Al2BNP2 in Cm, on the lattice of Ga2BNP2
functional: PET-MAD-S 1.6 (machine-learned potential)
lowest zone-center optical phonon frequency (negative if imaginary): 203.3 cm⁻¹

Ga3GeCN3 in Pm, at 4.5 GPa
functional: PBEsol
remark: without LO-TO splitting
maximum zone-center phonon frequency (no LO-TO splitting): 757 cm⁻¹

In3GaAlN5 in R3m
functional: evGW0@r2SCAN
calculated lowest direct bandgap: 0.971 eV

CsPbBr3 in I4/mcm, +1.6% biaxial strain in the (110) plane, other dimensions held
functional: r2SCAN
calculated lowest direct bandgap: 2.269 eV